When AgBO2 (space group Cc) is calculated with r2SCAN + SOC, the intrinsic Seebeck coefficient at 900 K is -210 μV K⁻¹.
When YCuS2 (yttrium copper sulfide) (space group No. 62) is calculated with r2SCAN + SOC, the Seebeck coefficient along a at zero doping and T = 900 K is -344 μV K⁻¹, the thermopower S (undoped, b direction, 900 K) is -734 μV K⁻¹ and the thermopower S (undoped, c direction, 900 K) is 798 μV K⁻¹.
We ran r2SCAN + SOC on ZrCoP (zirconium cobalt phosphide) (space group No. 62) (remark: The undoped crystal's own electrons and holes change the coefficient by 10 μV/K or more up to 10²¹ per cm³ at 300 K, up to 10²¹ at 600 K and up to 10²¹ at 900 K, and the second set's often at heavier doping and lower temperature too. Those values, of which some even have their sign reversed, hang on the overlap, and on giving electrons and holes the same relaxation time. r2SCAN can close a real gap. HSE06 gives these bands no gap) and found that its Seebeck coefficient along a at zero doping and T = 300 K is 37 μV K⁻¹, its Seebeck coefficient along a at zero doping and T = 600 K is 40 μV K⁻¹, its Seebeck coefficient along a at zero doping and T = 900 K is 15 μV K⁻¹, its thermopower S (undoped, b direction, 300 K) is -18 μV K⁻¹, its thermopower S (undoped, b direction, 600 K) is -24 μV K⁻¹ and its thermopower S (undoped, b direction, 900 K) is -24 μV K⁻¹.
We ran r2SCAN + SOC on Ag9BS6 (space group No. 1) (remark: The undoped crystal's own electrons and holes change the coefficient by 10 μV/K or more up to 10¹⁸ per cm³ at 600 K and up to 10¹⁹ at 900 K, and the second set's often at heavier doping and lower temperature too. Those values, of which some even have their sign reversed, hang on the gap, and on giving electrons and holes the same relaxation time. r2SCAN usually makes a gap too narrow. HSE06 gives these bands a gap of 1.17 eV) and found that its Seebeck coefficient along the maximum-conductivity direction at zero doping and T = 600 K is -460 μV K⁻¹, its Seebeck coefficient along the maximum-conductivity direction at zero doping and T = 900 K is -311 μV K⁻¹, its zero-doping Seebeck coefficient at 600 K in the second most conductive principal direction is -394 μV K⁻¹, its zero-doping Seebeck coefficient at 900 K in the second most conductive principal direction is -288 μV K⁻¹, its Seebeck coefficient α without doping (third most conductive axis, T = 600 K) is -450 μV K⁻¹ and its Seebeck coefficient α without doping (third most conductive axis, T = 900 K) is -301 μV K⁻¹.
We ran r2SCAN + SOC on SrSnTe2 (space group P4/mmm) (remark: The undoped crystal's own electrons and holes change the coefficient by 10 μV/K or more up to 10¹⁸ per cm³ at 600 K and up to 10¹⁹ at 900 K, and the second set's often at heavier doping and lower temperature too. Those values hang on the gap, and on giving electrons and holes the same relaxation time. r2SCAN usually makes a gap too narrow. HSE06 gives these bands a gap of 0.50 eV) and found that its Seebeck coefficient along a at zero doping and T = 300 K is 148 μV K⁻¹, its Seebeck coefficient along a at zero doping and T = 600 K is 117 μV K⁻¹, its Seebeck coefficient along a at zero doping and T = 900 K is 90 μV K⁻¹, its thermopower S (undoped, c direction, 300 K) is 23 μV K⁻¹, its thermopower S (undoped, c direction, 600 K) is -37 μV K⁻¹ and its thermopower S (undoped, c direction, 900 K) is -93 μV K⁻¹.
When Zn3Al2Te6 (space group R3) is calculated with r2SCAN + SOC, the Seebeck coefficient along a at zero doping and T = 900 K is -464 μV K⁻¹ and the thermopower S (undoped, c direction, 900 K) is 356 μV K⁻¹.
When Ba2MgBiSb (barium magnesium bismuth antimonide) (space group No. 36) is calculated with HSE06 + SOC, the intrinsic Seebeck coefficient at 600 K is -111 μV K⁻¹ and the intrinsic Seebeck coefficient at 900 K is -101 μV K⁻¹.
When HgIn2S4 (space group Fd-3m) is calculated with r2SCAN + SOC (remark: The undoped crystal's own electrons and holes change the coefficient by 10 μV/K or more up to 10¹⁹ per cm³ at 900 K, and the second set's often at heavier doping and lower temperature too. Those values hang on the gap, and on giving electrons and holes the same relaxation time. r2SCAN usually makes a gap too narrow. HSE06 gives these bands a gap of 1.42 eV), the intrinsic Seebeck coefficient at 600 K is -601 μV K⁻¹ and the intrinsic Seebeck coefficient at 900 K is -391 μV K⁻¹.
When Sr2Bi2O2S3 (space group No. 12) is calculated with HSE06 + SOC, the Seebeck coefficient along the maximum-conductivity direction at zero doping and T = 900 K is -414 μV K⁻¹, the zero-doping Seebeck coefficient at 900 K in the second most conductive principal direction is 888 μV K⁻¹ and the Seebeck coefficient α without doping (third most conductive axis, T = 900 K) is 936 μV K⁻¹.
We ran HSE06 + SOC on SrIrP (strontium iridium phosphide) (space group No. 198) and found that its intrinsic Seebeck coefficient at room temperature is 4 μV K⁻¹, its intrinsic Seebeck coefficient at 600 K is 8 μV K⁻¹ and its intrinsic Seebeck coefficient at 900 K is 11 μV K⁻¹.
When LaCoC2 (lanthanum cobalt carbide) (space group No. 9) is calculated with HSE06 + SOC, the Seebeck coefficient α without doping (third most conductive axis, T = 300 K) is -598 μV K⁻¹, the Seebeck coefficient α without doping (third most conductive axis, T = 600 K) is -356 μV K⁻¹ and the Seebeck coefficient α without doping (third most conductive axis, T = 900 K) is -271 μV K⁻¹.
We ran HSE06 + SOC on Ca2InN (calcium indium nitride) (space group No. 63) and found that its thermopower S (undoped, c direction, 300 K) is 17 μV K⁻¹, its thermopower S (undoped, c direction, 600 K) is 20 μV K⁻¹ and its thermopower S (undoped, c direction, 900 K) is 18 μV K⁻¹.